When the band of the antisymmetric C-H stretch of CH3 bonded to Al (6 modes per cell) at the reacting site after the step O-SiMe3* + [AlMe2(OiPr)]2 → O-Al2Me3(OiPr)2* + SiMe4 (earlier: SiMe3(NMe2) binds at O-H and loses NMe2 as HNMe2) on Q³ α-cristobalite SiO₂(101) surface (4.9 SiOH nm⁻²) (1.6 nm² cell) is calculated with DFT (PBEsol) (remark: not checked against measurements; the product may have lower forms), the infrared intensity per cell for polarization perpendicular to the surface is 6.4 km/mol.